HSE06 gives the point defect Sc<sub>Ga</sub> in CuAu-ordered GaAlAs<sub>2</sub> (ordered alloy, chemical potentials referenced to the elemental phases) (remark: a hybrid suits this metal reservoir poorly; not checked against measurements) a midgap formation energy of -0.71 eV, a favored charge state for the Fermi level at the gap center of 0.00 e and a defect formation energy at the valence band maximum (q = 0) of -0.71 eV.
HSE06 predicts that the point defect Zn<sub>Mo</sub> in molybdenite (MoS<sub>2</sub>) (P6<sub>3</sub>/mmc, hexagonal) (μ<sub>i</sub> = μ<sub>i</sub>(pure element) for every species) (remark: a hybrid suits this metal reservoir poorly; not checked against measurements) has a midgap formation energy of 5.12 eV, a favored charge state for the Fermi level at the gap center of -1 e, a defect formation energy at the valence band maximum (q = 0) of 5.62 eV, a defect formation energy at the valence band maximum (q = -1) of 5.84 eV and a defect formation energy at the valence band maximum (q = -2) of 6.89 eV.